YV6Sn6 (P6/mmm) / DFT-HSE06 / density of states within about 0.4 eV of the Fermi energy 0.361 states/eV per atom
Ru2B3 (P63/mmc), Se substituting for B (6-fold site), 1 in 24 / DFT-PBEsol / density of states within about 0.4 eV of the Fermi energy 0.318 states/eV per atom
Ti8C2N3 (C2/m), neutral Ti vacancy defect (next to 1 C and 3 N), 26 atoms per supercell / DFT-r2SCAN / density of states within about 0.4 eV of the Fermi energy 0.462 states/eV per atom
Zr3Ta4C7 (P1), neutral C interstitial, 42-atom cell / vdW-DF3-opt1 / density of states within about 0.4 eV of the Fermi energy 0.286 states/eV per atom